DFT-r2SCAN gives a neutral lanthanum monovacancy (V_La) in LaRu3Si2 (No. 191) (lanthanum-rich environment) a formation energy before geometry optimization of 5.31 eV and a change in net magnetic moment of 0.0 Bohr magnetons.

r2SCAN+rVV10 gives a neutral arsenic monovacancy (V_As) in ZnIn2SnAs4 (No. 121) (arsenic-rich environment) a formation energy before geometry optimization of 2.71 eV.

DFT-r2SCAN gives a neutral selenium monovacancy (V_Se) in zinc-blende BeSe (selenium-rich environment) a formation energy before geometry optimization of 5.39 eV and a change in net magnetic moment of 0.0 Bohr magnetons.

DFT-r2SCAN gives a neutral Au vacancy in Sc2Au2Sn (P4/mbm) (Au-rich) (remark: Another defect let the crystal relax to a form that is 11 meV per atom lower, so the crystal is unstable at 0 K, and these numbers are for the undistorted form) a formation energy before geometry optimization of 1.67 eV and a change in net magnetic moment of 0.0 Bohr magnetons.

DFT-r2SCAN gives a neutral gadolinium monovacancy (V_Gd) in Gd3ONSe2 (No. 12) (Wyckoff position 4i (0.04, 0, 0.26), Gd-rich limit) a formation energy before geometry optimization of 11.07 eV and a change in net magnetic moment of 6 Bohr magnetons.

DFT-r2SCAN predicts that a neutral silver monovacancy (V_Ag) in Ag2CuPS4 (No. 82) (Ag-rich chemical potential, lattice site 2c, frac. coords. [0, 0.5, 0.25]) has a formation energy before geometry optimization of 0.65 eV.

DFT-r2SCAN predicts that a neutral antimony monovacancy (V_Sb) in Hf6NiSb2 (No. 189) (antimony-rich environment) has a formation energy before geometry optimization of 4.52 eV and a change in net magnetic moment of 0.0 Bohr magnetons.

DFT-r2SCAN gives a neutral palladium monovacancy (V_Pd) in SrPd2Si2 (No. 139) (palladium-rich environment) a formation energy before geometry optimization of 2.21 eV and a change in net magnetic moment of 0.0 Bohr magnetons.

DFT-r2SCAN predicts that a neutral B vacancy in V2B3 (Cmcm) (site 4c at 0 0.48 0.25, B-rich) has a formation energy before geometry optimization of 1.33 eV and a change in net magnetic moment of 0.0 Bohr magnetons.

r2SCAN+rVV10 predicts that a neutral tellurium monovacancy (V_Te) in ordered ZnTe0.25Se0.75 (No. 215) (tellurium-rich environment) has a formation energy before geometry optimization of 4.33 eV and a change in net magnetic moment of 0.0 Bohr magnetons.

DFT-r2SCAN gives a neutral lanthanum monovacancy (V_La) in La2SiO5 (No. 15) (8f site at (0.15, 0.12, 0.83), La-rich conditions) a formation energy before geometry optimization of 15.81 eV and a change in net magnetic moment of 1 Bohr magnetons.

DFT-r2SCAN predicts that a neutral Ni vacancy in CeNi2Sb2 (P4/nmm) (site 2a at 0.75 0.25 0, Ni-rich) has a formation energy before geometry optimization of 0.32 eV and a change in net magnetic moment of 0.1 Bohr magnetons.

r2SCAN+rVV10 gives a neutral thallium monovacancy (V_Tl) in Tl3Pm2ErTe6 (No. 12) (under Tl-rich growth conditions, 2a site at x = 0, y = 0, z = 0) a formation energy before geometry optimization of 0.72 eV.

DFT-r2SCAN gives a neutral arsenic monovacancy (V_As) in CaNi2As2 (No. 139) (arsenic-rich environment) a formation energy before geometry optimization of 2.72 eV and a change in net magnetic moment of 0.0 Bohr magnetons.

DFT-r2SCAN gives a neutral phosphorus monovacancy (V_P) in chalcopyrite BeGeP2 (phosphorus-rich environment) a formation energy before geometry optimization of 3.33 eV and a change in net magnetic moment of 1 Bohr magnetons.

DFT-r2SCAN gives a neutral gallium monovacancy (V_Ga) in CdGaAsS (No. 160) (gallium-rich environment) a formation energy before geometry optimization of 4.35 eV and a change in net magnetic moment of 1 Bohr magnetons.